Computed values

Within HSE06 on r2SCAN geometries, a Zn atom (bonded to 4 O; 3.75 Å from the defect) at an O vacancy (charge 0; the missing O was bonded to 1 Ga and 2 Zn; nearest metals Ga at 1.6 Å, Zn at 1.7 Å, Zn at 2.1 Å, Zn at 2.9 Å and Ga at 3.0 Å) in low-density non-crystalline InGaZnO4 (mass density 5.24 g/cm³) (remark: such values missed their lab check; a learned potential made the glass; includes a lasting rearrangement of the glass; the sign means little, as η is near 1) is found to have a quadrupole coupling C_Q of ⁶⁷Zn of -14.4 MHz. Within LAK on r2SCAN geometries, a Zn atom (bonded to 3 O; to 4 O without the defect; 2.25 Å from the defect) at an O vacancy holding one H (charge -1; as H on metal; the missing O was bonded to 3 In and 1 Zn; nearest metals In at 1.7 Å, Zn at 2.0 Å, Zn at 2.2 Å, Zn at 2.7 Å and Zn at 3.0 Å) in non-crystalline In-Zn oxide of metal composition In:Zn = 1:3 (remark: such values missed their lab check; a learned potential made the glass; it may ionize in a larger cell; metals trap two of the electrons, and in HSE06 such forms are almost never as stable as charge +1) is found to have a quadrupole coupling C_Q of ⁶⁷Zn of 47.0 MHz.